Simulation summary

Compound  Space group  System  Functional  Remark  Result  expt.
SnS2  R-3m  Si substituting for Sn (site 1 of 2), 1 in 12  DD-r²SCANH  -  calculated widest DOS gap near the Fermi level E_F 2.302 eV; calculated HOMO-LUMO gap 2.302 eV  SnS2 (P-3m1): band gap 2.2 eV (n-type)
TaVO5  Pnma, #62  Al substituting for vanadium, 1 out of 4  PBE0-1/3  doubtful: the moment doesn't fit the electron count, so bands are partly filled on this k-mesh  calculated widest DOS gap near the Fermi level E_F 2.586 eV; calculated HOMO-LUMO gap 0.000 eV; total spin magnetic moment of the cell 1 Bohr magnetons; maximum local spin moment 0.284 Bohr magnetons  -
In3GaAl4N8  P3m1  -  HISS  -  calculated widest DOS gap near the Fermi level E_F 1.965 eV; calculated HOMO-LUMO gap 1.965 eV  -
RaPdO3  P63mc  neutral Ra vacancy, 30-atom cell  LDA  -  calculated widest DOS gap near the Fermi level E_F 1.447 eV; calculated HOMO-LUMO gap 0.000 eV  -
Ge8S3Se4Te  Cm  Li substituting for Ge (site 5 of 8), 1 in 24  r²SCAN  doubtful: it relaxed to a cell whose proportions differ from the given one's by over 8%  calculated widest DOS gap near the Fermi level E_F 0.396 eV; calculated HOMO-LUMO gap 0.000 eV  -
AgAuS  P21/m, #11  As substituting for S, 1 out of 12  r²SCAN+D4  -  calculated widest DOS gap near the Fermi level E_F 0.254 eV; calculated HOMO-LUMO gap 0.000 eV  -
Cu2CdSnTe4  I-42m  Si substituting for Te, 1 in 16  HSE06  -  calculated widest DOS gap near the Fermi level E_F 0.297 eV; calculated HOMO-LUMO gap 0.000 eV  -
copper(I) tetracyanoborate  P-43m, #215  P substituting for N, 1 out of 16  HSE06  -  calculated widest DOS gap near the Fermi level E_F 4.082 eV; calculated HOMO-LUMO gap 4.082 eV  -
defect chalcopyrite HgAl2S4  -  Cd substituting for Al (site 1 of 2), 1 out of 10  r²SCAN  -  calculated widest DOS gap near the Fermi level E_F 2.260 eV; calculated HOMO-LUMO gap 0.000 eV  -
3R-silver indium oxide  -  Sb substituting for In, doped with 25% antimony  DD-PBE0  -  calculated widest DOS gap near the Fermi level E_F 1.935 eV; calculated HOMO-LUMO gap 1.935 eV  undoped AgInO2 (R-3m): band gap 2.0 eV
double perovskite strontium aluminum niobate  -  Lu substituting for Sr, 1 out of 8  HSE06  -  calculated widest DOS gap near the Fermi level E_F 4.301 eV; calculated HOMO-LUMO gap 0.000 eV; maximum local spin moment 0.266 Bohr magnetons  -
hafnium trisulfide  P21/m, #11  Sn substituting for S (site 3 of 3), 1 out of 24  LC-ωPBE  -  calculated widest DOS gap near the Fermi level E_F 5.520 eV; calculated HOMO-LUMO gap 5.520 eV  undoped HfS3 (ZrSe3 type, P21/m): optical gap 2.8 eV (optical absorption)
Fr2LiAlF6  P-3m1, #164  neutral Ar interstitial defect, 30-atom host supercell  HSE06  -  calculated widest DOS gap near the Fermi level E_F 8.318 eV; calculated HOMO-LUMO gap 8.318 eV  -
As2Te3  P-1  P substituting for Te (6-fold site), 1 in 21  PBEsol+D3(BJ)  -  calculated widest DOS gap near the Fermi level E_F 0.296 eV; calculated HOMO-LUMO gap 0.000 eV  undoped As2Te3 (C2/m): band gap 1.0 eV (298 K)
In2Al5GeSb6  P1, #1  pair arrangement: intermediate  vdW-DF2  doubtful: the cells may differ in a second way, such as a distortion that only some of them made, so their differences needn't come from the stated change  calculated widest DOS gap near the Fermi level E_F 0.563 eV  -
PbSn2ZnS4  Cm, #8  neutral S-site vacancy (site 4 of 4), 32-atom host supercell  DSH  -  calculated widest DOS gap near the Fermi level E_F 1.231 eV; calculated HOMO-LUMO gap 1.231 eV  -
CaLa2Se4  P2/m, #10  neutral Se-site vacancy (5-fold site), 28-atom host supercell  HSE06  doubtful: the moment doesn't fit the electron count, so bands are partly filled on this k-mesh  calculated widest DOS gap near the Fermi level E_F 0.898 eV; calculated HOMO-LUMO gap 0.000 eV; total spin magnetic moment of the cell 1 Bohr magnetons; maximum local spin moment 0.094 Bohr magnetons  -
In5Al3As8  Cm, #8  Fe substituting for Al (site 2 of 3), 1 out of 6  r²SCAN+rVV10  -  calculated widest DOS gap near the Fermi level E_F 0.239 eV; calculated HOMO-LUMO gap 0.239 eV  -
thortveitite-type scandium pyrogermanate  -  -  optB88-vdW  -  calculated widest DOS gap near the Fermi level E_F 4.485 eV; calculated HOMO-LUMO gap 4.485 eV  -
Cu2SiTe3  Cc  As substituting for Te (site 3 of 3), 1 in 18  PBEsol  -  calculated widest DOS gap near the Fermi level E_F 0.230 eV; calculated HOMO-LUMO gap 0.000 eV  -
La2Cl5At  Pm, #6  neutral Cl-site vacancy (site 5 of 5), 32-atom host supercell  LDA  -  calculated widest DOS gap near the Fermi level E_F 2.821 eV; calculated HOMO-LUMO gap 0.274 eV  -
chalcopyrite zinc silicon arsenide  I-42d, #122  Sb substituting for As, 1 out of 16  HSE06  -  calculated widest DOS gap near the Fermi level E_F 1.705 eV; calculated HOMO-LUMO gap 1.705 eV  undoped ZnSiAs2 (chalcopyrite, I-42d): band gap 1.74 eV (298 K, pseudodirect)
Mo4S2Se3Te3  P1, #1  Cl substituting for Te (site 3 of 3), 1 out of 6  HSE06+D3(BJ)  -  calculated widest DOS gap near the Fermi level E_F 0.684 eV  -
Cs2Ag2ZrS3Se  P1, #1  neutral Ag-site vacancy (site 1 of 2), 36-atom host supercell  HSE06  -  calculated widest DOS gap near the Fermi level E_F 3.013 eV; calculated HOMO-LUMO gap 0.000 eV  -
Li2UMo2O10  P-1  -  r²SCAN50  -  calculated widest DOS gap near the Fermi level E_F 8.371 eV; calculated HOMO-LUMO gap 8.371 eV  -
HfTi2GeO8  Pm  neutral H interstitial, 24-atom cell  DD-RSH-CAM  doubtful: a hybrid seldom loses a moment, so this one has probably kept a false state from its start  calculated widest DOS gap near the Fermi level E_F 5.057 eV; calculated HOMO-LUMO gap 0.000 eV; total spin magnetic moment of the cell 0.000 Bohr magnetons; maximum local spin moment 0.345 Bohr magnetons  -
K2NaCoN6O12  Fm-3  -  GW (G0W0@r²SCAN)  -  calculated widest DOS gap near the Fermi level E_F 4.813 eV; calculated HOMO-LUMO gap 4.813 eV  -
BeSnPAs  Cc, #9  neutral As-site vacancy, 32-atom host supercell  r²SCAN  -  calculated widest DOS gap near the Fermi level E_F 0.564 eV; calculated HOMO-LUMO gap 0.000 eV  -
MgZn5O6  C2/m, #12  -  TM  -  calculated widest DOS gap near the Fermi level E_F 1.302 eV; calculated HOMO-LUMO gap 1.302 eV  -
In3Al3P5Sb  Cm  neutral P vacancy (site 1 of 5), 36-atom cell  r²SCAN+D3(BJ)  doubtful  calculated widest DOS gap near the Fermi level E_F 0.414 eV  -
ferroelectric rubidium dihydrogen phosphate  Fdd2, #43  S substituting for O (next to 1 H and 1 P), 1 out of 16  PBEsol  -  calculated widest DOS gap near the Fermi level E_F 4.421 eV; calculated HOMO-LUMO gap 4.421 eV  -
PdSiS2Se  C2/m, #12  -  HSE06  -  calculated widest DOS gap near the Fermi level E_F 2.183 eV; calculated HOMO-LUMO gap 2.183 eV  -